DFT results

Crystal; Space group; Case; Theory; net magnetic moment μ [μB/atom]
Ti2FeIr2PdAl2; P-4m2; (001) in-plane biaxial strain of -1%; MN15-L; 0.13